r2SCAN gives tetragonal ScFeRuSi2 (I-4m2) a ħω_p of 2.75 eV, a square root of the mean-square Fermi velocity of 2.76 ×10⁵ m/s, a product of electrical resistivity ρ and carrier mean free path λ of 20.9 ×10⁻¹⁶ Ω m², a smallest principal plasma frequency of 2.64 eV, a maximum plasma frequency of 2.95 eV and a ρ × λ (best axis) of 17.8 ×10⁻¹⁶ Ω m².